Ag$_{2}$HgSiS$_{4}$ (space group Pmn2$_{1}$) / r2SCAN+D3(BJ) / theoretical smallest direct gap: 0.936 eV